1. B1 InN, (001) face, 7.0-Å-thick slab: GGA-PBE (remark: doubtful) electronic density of states near the Fermi level (within about 0.2 eV) 0.111 states/eV per atom
2. ordered AgIn0.5Ga0.5Te2 in I-4: r²SCAN cell volume per atom 32.3 Å^3/atom
3. SnCuAg2 in Pmn21, (100) face, 9.2-Å-thick slab: r²SCAN (remark: doubtful: it includes the strain energy of another functional's geometry) surface energy 0.68 J/m²
4. Zn2CdTe3 in I-4m2, (100) face, 11.0-Å-thick slab: GGA-PBE conduction band minimum below the vacuum level 3.57 eV